DFT results

At the r2SCAN on HSE06 geometries level, the N_B–O_N center in hexagonal BN (at the measured lattice, charge 0, spin 1/2, about Cs symmetry, nucleus: B with 3 N at 1.46 to 1.48 Å, 2.49 Å from the atom with the most spin, mean of 2 alike) (remark: in a test radical the isotropic part was over 25% off the all-electron value) shows an isotropic ¹¹B hyperfine coupling constant of 13.6 MHz and a ¹¹B anisotropic hyperfine constant b (A∥ = a + 2b) of 3.02 MHz.